DFT results

KNbO3(001) thin-film capacitor (polar tetragonal P4mm phase) with Ru-terminated RuAl(001) electrodes at zero bias (short circuit), 17 cation planes thick, ending in NbO2, CsCl-type RuAl strained to fit the film, abrupt single-domain model
functional: r2SCAN+rVV10
remark: not checked against measurements; the electrode is strained by up to 5.8%; sensitive to the k-mesh; carriers spilled into the film in r2SCAN+rVV10, so barriers and fields reflect a pinned band edge, not the interface
electric displacement field in the film's middle: 25.9 μC/cm²

a shorted capacitor of tetragonal (P4mm) PbZr0.5Ti0.5O3 (001) between NiO2-ended LaNiO3(001) electrodes, 17 cation planes thick, ending in PbO, ordered alloy, cubic perovskite LaNiO3 strained to fit the film, abrupt single-domain model
functional: r2SCAN+rVV10
remark: not checked against measurements; the electrode is strained by up to 5.1%; sensitive to spin; carriers spilled into the film in r2SCAN+rVV10, so barriers and fields reflect a pinned band edge, not the interface
electric displacement field in the film's middle: 71.7 μC/cm²

SrRuO3/t-PbTiO3 (P4mm)/SrRuO3 (001) junction with SrO-terminated electrodes at zero bias (short circuit), 17 cation planes thick, ending in TiO2, at -2% biaxial strain, cubic perovskite SrRuO3 strained to fit the film, abrupt single-domain model
functional: r2SCAN+rVV10
remark: not checked against measurements; sensitive to spin; carriers spilled into the film in r2SCAN+rVV10, so barriers and fields reflect a pinned band edge, not the interface
electric displacement field in the film's middle: 71.4 μC/cm²

wurtzite-type AlN(0001) layer contacted on both sides by grounded RhAl(110) electrodes, 8 cation planes thick, CsCl-type RhAl strained to fit the film, abrupt single-domain model
functional: r2SCAN+rVV10
remark: not checked against measurements; the electrode is strained by up to 6.4%; sensitive to the k-mesh
electric displacement field in the film's middle: 134.5 μC/cm²

SrRuO3/t-BaTiO3 (P4mm)/SrRuO3 (001) junction with RuO2-terminated electrodes at zero bias (short circuit), 17 cation planes thick, ending in BaO, at -2% biaxial strain, cubic perovskite SrRuO3 strained to fit the film, abrupt single-domain model
functional: r2SCAN+rVV10
remark: not checked against measurements; sensitive to spin; carriers spilled into the film in r2SCAN+rVV10, so barriers and fields reflect a pinned band edge, not the interface
electric displacement field in the film's middle: 33.2 μC/cm²

a shorted capacitor of wurtzite Al0.67Sc0.33N (0001) between Al-ended CoAl(001) electrodes, 8 cation planes thick, ordered alloy with zigzag chains of the rarer cation, CsCl-type CoAl strained to fit the film, abrupt single-domain model
functional: r2SCAN+rVV10
remark: not checked against measurements; sensitive to spin
electric displacement field in the film's middle: 113.6 μC/cm²

wurtzite-type GaN(0001) capacitor with N-terminated TiN(111) electrodes at zero bias, 8 cation planes thick, rock-salt TiN strained to fit the film, abrupt single-domain model
functional: r2SCAN+rVV10
remark: not checked against measurements; the electrode is strained by up to 6.6%; an electrode reconstructed; sensitive to the k-mesh
electric displacement field in the film's middle: 133.2 μC/cm²

a shorted capacitor of polar (Pca21) Hf0.5Zr0.5O2 (001) between SrO-ended SrVO3(001) electrodes, 8 cation planes thick, ordered alloy, cubic perovskite SrVO3 strained to fit the film, abrupt single-domain model, polarization counted from cubic fluorite
functional: r2SCAN+rVV10
remark: not checked against measurements; the electrode is strained by up to 6.8%; sensitive to spin
electric displacement field in the film's middle: 62.7 μC/cm²

a shorted capacitor of tetragonal (P4mm) PbTiO3 (001) between V(001) electrodes, 16 cation planes thick, ending in TiO2 below and PbO above, bcc V strained to fit the film, abrupt single-domain model, polarized away from the top interface
functional: r2SCAN+rVV10
remark: not checked against measurements; the electrode is strained by up to 7.9%; sensitive to the k-mesh; carriers spilled into the film in r2SCAN+rVV10, so barriers and fields reflect a pinned band edge, not the interface
electric displacement field in the film's middle: 85.4 μC/cm²

short-circuited Ru/wz-AlN/Ru heterostructure with all layers (0001)-oriented, 8 cation planes thick, hcp Ru strained to fit the film, abrupt single-domain model
functional: r2SCAN+rVV10
remark: not checked against measurements; sensitive to the k-mesh
electric displacement field in the film's middle: 136.0 μC/cm²

wurtzite-type GaN(0001) layer contacted on both sides by grounded CoAl(110) electrodes, 8 cation planes thick, CsCl-type CoAl strained to fit the film, abrupt single-domain model
functional: r2SCAN+rVV10
remark: not checked against measurements; sensitive to spin
electric displacement field in the film's middle: 138.3 μC/cm²

KNbO3(001) thin-film capacitor (polar tetragonal P4mm phase) with Co-terminated CoAl(001) electrodes at zero bias (short circuit), 17 cation planes thick, ending in KO, CsCl-type CoAl strained to fit the film, abrupt single-domain model
functional: r2SCAN+rVV10
remark: not checked against measurements; sensitive to spin; carriers spilled into the film in r2SCAN+rVV10, so barriers and fields reflect a pinned band edge, not the interface
electric displacement field in the film's middle: 26.3 μC/cm²